Compound & Space group & Functional & Largest atomic moment [μB] & Magnetisation [T] & Size of the spin polarisation at Fermi level [%] & Lead of parallel spins over the best other order [meV per magnetic atom] \\
\hline
Ga4 Pu1 & No. 74 & r2SCAN & 5.00 & 0.00 & 0.00 & -61 \\